[r2SCAN+rVV10] HfW2(111)/WN(0001) junction: work of separation = 6.74 J/m², shortest distance across = 2.59 Å, contact potential = 0.18 eV
[HSE] Sb in place of Si at the interface of NiSi(100) on Si(111), 1.3×10¹⁴ per cm² (remark: an idealized interface; the same calculation in r2SCAN failed its lab check): shift of the electron barrier (doped less clean) = -0.02 eV
[r2SCAN+rVV10] CoSi2(110)/Cu3TaS4(110) junction: shortest distance across = 2.27 Å, interface dipole = 0.80 eV
[r2SCAN with HSE06 band edges] film of Ni2In on In2AsP(001) (remark: this method failed its lab check): electron barrier = -0.02 eV, hole barrier = 0.77 eV
[r2SCAN+rVV10] baddeleyite-type HfO2(111) covered by Sr(111): spacing = 1.78 Å
[dielectric-dependent PBE0] a-Ti0.6Ge0.4O2/GaN insulator-semiconductor interface (remark: a learned potential made the glass): calculated insulator gap = 5.924 eV
[r²SCAN] film of VPd2 on 4H-SiC(0001): interface energy = 1.15 J/m²
[r2SCAN+rVV10] P63/mmc V2AlC(0001) on I4/mcm Co2B(101): work of separation = 5.80 J/m², shortest distance across = 2.22 Å, contact potential = 0.49 eV
[r2SCAN with HSE06 band edges] film of ScIr on InAlAs2(001) (remark: this method failed its lab check): electron barrier = 0.50 eV, hole barrier = 0.86 eV
[r2SCAN+rVV10 with HSE06 band edges] Sb2Se3(101)/CeO2(110): valence offset (film less substrate) = 0.58 eV, conduction offset (film less substrate) = -1.56 eV
[r²SCAN] substitutional Sb on Ge or Si sites at the Si0.75Ge0.25/Si(110) interface, 1.19×10¹⁴ per cm² (remark: the alloy is an ordered stand-in): segregation energy (from the interior of Si) = -0.01 eV, segregation energy (from the interior of Si0.75Ge0.25) = 0.00 eV, partition energy (inside Si0.75Ge0.25 less inside Si) = -0.01 eV
[r2SCAN with HSE06 band edges] largely disordered Ir3Tl on amorphous HfSiO4 (remark: a learned potential made the glass; doubtful): hole barrier = 3.905 eV
[HSE] N in place of Sb at the interface of InAs on GaSb(001), 1.33×10¹⁴ per cm²: segregation energy (from the interior of GaSb) = -0.27 eV, shift of the band offsets (InAs less GaSb) = 0.10 eV
[r2SCAN+rVV10] Si(100)/SnO(001) junction: work of separation = 1.42 J/m², shortest distance across = 2.57 Å, interface dipole = 0.93 eV
[r2SCAN+rVV10 with HSE06 band edges] SnSe(010) [Cmcm]/BeSe(110): valence offset (film less substrate) = 1.94 eV, conduction offset (film less substrate) = -0.91 eV
[r2SCAN+rVV10] rhombohedral MoS2(0001)/Cu3NbS4(110) junction: shortest distance across = 2.20 Å